First-principles data

## triclinic Zn2SiGeP3Sb (space group P1)
r2SCAN results
transverse speed of sound in a polycrystal: 3.369 km/s
elastic Debye temperature: 401.2 K

## orthorhombic Mn2MoWPt2Ni2 (space group Fmmm)
PET-OMat-S (machine-learned potential) results
transverse speed of sound in a polycrystal: 2.736 km/s
elastic Debye temperature: 381.7 K